CNd5Se4 (space group I4/m) was studied in r²SCAN+rVV10, where its density equals 6.94 g/cc, its energy relative to competing phases equals 24 meV per atom and its DOS at E_F equals 0.43 per eV per atom.
Within r²SCAN+rVV10, ScTeSe4 (space group C2/m) is found to have a density of 5.23 g/cc, an energy relative to competing phases of 109 meV per atom, a cohesive energy (E_coh) of 3.63 eV per atom and a DOS at E_F of 0.45 per eV per atom.
Ba5GeO96Ta36 (space group C2) was studied in r2SCAN, where its density equals 8.07 g/cc, its energy relative to competing phases equals 7 meV per atom and its cohesive energy (E_coh) equals 7.27 eV per atom.
Ag2CuGeSe4 (space group I-42m) was studied in r²SCAN+rVV10, where its density equals 5.90 g/cc, its energy relative to competing phases equals 42 meV per atom, its cohesive energy (E_coh) equals 3.36 eV per atom and its DOS at E_F equals 0.57 per eV per atom.
C15 LaRu2 was studied in PBEsol, where its density equals 10.32 g/cc, its energy relative to competing phases equals 52 meV per atom and its DOS at E_F equals 1.27 per eV per atom.
Ba4Mo3O10 (space group I4/mmm) was studied in HSE06, where its density equals 6.83 g/cc and its energy relative to competing phases equals 10 meV per atom.
Within r²SCAN+rVV10, In4SSe5 (space group C2/m) is found to have a density of 5.86 g/cc, an energy relative to competing phases of 65 meV per atom and a cohesive energy (E_coh) of 3.34 eV per atom.
Co4Fe5 (space group I4/mmm) was studied in r2SCAN, where its density equals 8.29 g/cc, its energy relative to competing phases equals 6 meV per atom, its cohesive energy (E_coh) equals 4.89 eV per atom and its DOS at E_F equals 0.33 per eV per atom.
Within r2SCAN, CuO2Tb (space group R-3m) is found to have a density of 6.79 g/cc and an energy relative to competing phases of 25 meV per atom.
Within r2SCAN, C4Nb4Ti (space group Cm) is found to have a density of 7.08 g/cc, a cohesive energy (E_coh) of 7.50 eV per atom and a DOS at E_F of 0.317 per eV per atom.
SiZnZr4 (space group P4/mcc) was studied in r2SCAN, where its density equals 6.42 g/cc, its energy relative to competing phases equals 23 meV per atom, its cohesive energy (E_coh) equals 5.31 eV per atom and its DOS at E_F equals 0.97 per eV per atom.
GaS2Te3Y6 (space group C2/m) was studied in r²SCAN+rVV10, where its density equals 5.65 g/cc, its energy relative to competing phases equals 13 meV per atom, its cohesive energy (E_coh) equals 5.28 eV per atom and its DOS at E_F equals 0.39 per eV per atom.